Calculated properties

1. p(2×2) asymmetric-dimer reconstruction of clean Si(100), surface Si atom (bonded to 3 Si, and to C of the adsorbate; 0.2 Å below the adsorbate-free surface's top heavy atom) beside reacted ZnMe2 (split into CH3Zn (on Si) and CH3 (on Si)), coverage 0.85 per nm²: r2SCAN on r2SCAN+rVV10 geometries (remark: other products may be lower) Bader charge of Si (ground state) 0.84 e, Bader charge of Si (with the core hole, counting its charge) -0.61 e
2. clean β-Si3N4(0001) surface, surface Si atom (bonded to 3 N, and to O of the adsorbate; 0.2 Å below the adsorbate-free surface's top heavy atom) beside intact adsorbed acetic acid, coverage 0.67 per nm²: r2SCAN on r2SCAN+rVV10 geometries (remark: the surface is metastable, as it has a lower form; at best metastable, as a reacted form is lower) Bader charge of Si (ground state) 3.10 e, Bader charge of Si (with the core hole, counting its charge) 3.10 e